Computed values

Within r²SCAN+D3(BJ)-ATM, vanadium replacing tungsten in WAlO4 in C2/m (on 1 of 6 sublattice sites) is found to have a calculated widest band gap in the vicinity of the Fermi level of 1.228 eV and a calculated gap between the highest occupied and lowest unoccupied levels of 1.228 eV.

Within HSE, iron replacing germanium (FeGe) in Ti2GeO6 in C2/c (on 1 of 4 sublattice sites) is found to have a calculated widest band gap in the vicinity of the Fermi level of 2.556 eV, a calculated gap between the highest occupied and lowest unoccupied levels of 2.556 eV, a net μ_spin per cell of 4 Bohr magnetons and a largest local magnetic moment (spin contribution) of 3.301 Bohr magnetons.

Sc substituting for Ca in CaPdF4 in I4/mcm (1 in 4) was studied in r²SCAN+rVV10, where its calculated widest band gap in the vicinity of the Fermi level equals 1.401 eV and its calculated gap between the highest occupied and lowest unoccupied levels equals 0.000 eV.

Within M08-SO, manganese replacing cadmium (MnCd) in CdCN2 in R-3m (on 1 of 13 sublattice sites) is found to have a calculated widest band gap in the vicinity of the Fermi level of 5.788 eV, a calculated gap between the highest occupied and lowest unoccupied levels of 5.788 eV, a net μ_spin per cell of 5 Bohr magnetons and a largest local magnetic moment (spin contribution) of 4.567 Bohr magnetons.